DFT results

formula	space group	case	method	remark	result
7.6×10²⁰ cm⁻³ Zn-doped SiC (polytype 3C, F-43m, C-site dopant fraction 1.56%)	-	periodic array of neutral dopants, at the undoped r2SCAN lattice, site symmetry -43m	r2SCAN meta-GGA	not checked against measurements	average first-shell distance around zinc 2.154 Å; distance of Zn from the ideal lattice position 0.00 Å; spin magnetic moment per dopant atom 2.03 μ_B; average distance from the original host atom to its nearest neighbors before substitution 1.887 Å
Si$_{0.5}$Ge$_{0.5}$(100) 2×1 with a single F bonded to each dimer atom	-	etch step F(g) → F (on its neighbour Ge), with none of the surface's bonds parted (the first reaction of F• near the Ge-Ge back bond of (*Ge)(*Si)GeF2; once the site has reacted with 1 F2), near the site: one Ge atom starts bonded to Si at 2.37, Ge at 2.43, Ge at 2.44, Ge at 2.45 Å, 1.22 nm² cell	r²SCAN+rVV10	this method missed its lab check on barriers; another bond may react more easily; no saddle was found; one random arrangement of the alloy; semilocal DFT tends to lower or remove radicals' barriers	activation energy referenced to the starting configuration of the path 0.00 eV
cubic iridium	Fm$\bar{3}$m, no. 225	vacancy-mediated migration of yttrium, on Ir's site, paired with a vacancy of Ir	PBEsol on r²SCAN geometries	not checked against measurements	barrier to long-range 3D migration 2.62 eV; energy of the highest solute–vacancy exchange transition state above the lowest-energy solute–vacancy pair 0.87 eV; vacancy–solute binding energy, positive for attraction 0.38 eV
SiH$_{2}$I adsorbate on Si-terminated NiSi$_{2}$(111) bearing 15.6 Ni atoms nm⁻²	-	1.15 nm² cell	r²SCAN+rVV10//rev-vdW-DF2	the same calculation in rev-vdW-DF2 missed its lab check on clean surfaces	formation energy w.r.t. SiH$_{4}$(g) + HI(g) + H$_{2}$(g) -3.41 eV; E$_{ads}$ − E$_{ads}$(clean surface), positive if weaker -1.72 eV
amorphous Zn2SiO4	-	reaction Zn-O + HF → Zn-F + H-O of one molecule with one Zn-O bond, at one 2.05 Å bond picked as typical, with the attacked Zn bonded to 4 O, and the leaving O to 1 Si and 2 Zn at angles of 104° and 116° to the bond	PBE0-D3(BJ) on r²SCAN+rVV10 geometries	a learned potential made the glass	computed E$_{g}$(Γ) before the molecule arrives 4.84 eV; computed cell bandgap at the Γ point with the molecule adjacent, prior to reaction 4.83 eV; computed band gap E$_{g}$ at Γ for the transition structure 4.83 eV; computed cell bandgap at the Γ point after the reaction 4.79 eV
B on Si's site with added H near the interface of pseudomorphic Si0.75Ge0.25 on Si(001)	-	0.7 Å into the Si from interface 1	HSE06 hybrid DFT	one site in one model; the passivant doesn't stay bonded at the defect; this method missed its lab check	isotropic H-1 hyperfine coupling constant of the atom with the largest spin density, charge state -1 488.9 MHz
hydroxylated hexagonal La$_{2}$O$_{3}$(0001) surface with 10.0 OH/nm²	-	reaction O-H* + O-La(iPrCp)2* → (O)2La(iPrCp)* + iPrCpH (later ligand exchange; following O-H* + La(iPrCp)3 → O-La(iPrCp)2* + iPrCpH; the grafted La is bonded to one O and two OH of the surface), 1.20 nm² cell	RPBE//r²SCAN+rVV10	r2SCAN+rVV10 missed its lab check on barriers	E$_{act}$ 0.82 eV; E$_{b}$,rev referenced to the adsorbed products 0.15 eV; E$_{a}$,overall incl. desorption (largest energy increase from any state to a later one) 0.82 eV
amorphous In-Zn oxide (In:Zn = 1:3)	-	O atom (of a hydroxyl; neighbours Zn at 1.91 Å (which has 4 O), In at 2.16 Å (5 O), In at 2.17 Å (6 O); H at 1.073 Å; 1.07 Å from the defect) at interstitial H (charge +1; as a hydroxyl; nearest metals Zn at 2.4 Å, Zn at 2.5 Å, In at 2.6 Å, In at 2.7 Å and In at 2.7 Å)	r²SCAN ΔSCF	a learned potential made the glass; without the cell's charged background, about 0.2 eV higher per unit of positive charge	ΔBE(O 1s) relative to the O mean in the defect-free film 0.99 eV
rutile stannic oxide	P4$_{2}$/mnm, no. 136	N$_{O}$–N$_{O}$ complex, charge +2, spin 1, about C1 symmetry, nucleus: Sn with 4 O at 1.94 to 2.08 Å and 2 N at 2.12 to 2.41 Å, 2.12 Å from the atom with the most spin	PBEsol on HSE06 geometries	the isotropic part lacks core polarization	Fermi contact term of the ¹¹⁹Sn hyperfine interaction -288 MHz; anisotropic ¹¹⁹Sn hyperfine coupling constant b (A∥ = a + 2b) -25.0 MHz
baddeleyite-type hafnia	-	Si$_{Hf}$–W$_{Hf}$ complex, net spin 1 μB at charge -1 and 2 μB at charge -2, in a metastable form at charge -1	DD-r²SCAN	may be a broken-symmetry spin state; a lower electronic state was found; the host also self-traps holes; such values missed their lab check	PL FWHM (0 K, hole capture, initial charge -2) 0.49 eV
amorphous In-Ga-O with In:Ga = 3:1	-	In atom (bonded to 5 O; 3.40 Å from the defect) at an O vacancy holding two H (charge +2; as one H on metal and a hydroxyl; the missing O was bonded to 3 In and 1 Ga; nearest metals In at 2.1 Å, Ga at 2.2 Å, In at 2.2 Å, In at 2.5 Å and In at 3.4 Å)	HSE06 on r²SCAN geometries	such values missed their lab check, which had only other elements; a learned potential made the glass	¹¹⁵In quadrupolar coupling constant C_Q 299 MHz
amorphous In-Ga-O with In:Ga = 1:1	-	O atom (neighbours Ga at 1.86 Å (which has 5 O), In at 2.07 Å (4 O), In at 2.16 Å (5 O); 2.78 Å from the defect) at an O vacancy (charge 0; the missing O was bonded to 3 In and 1 Ga; nearest metals Ga at 1.6 Å, In at 2.1 Å, In at 2.3 Å, In at 2.6 Å and In at 3.2 Å)	r2SCAN meta-GGA	not checked against measurements; a learned potential made the glass; with the core hole its sign may differ	O 1s BE shift (initial state only) vs. mean O BE of the defect-free film -0.07 eV; change in the atom's initial-state O 1s binding energy on introducing the defect 0.20 eV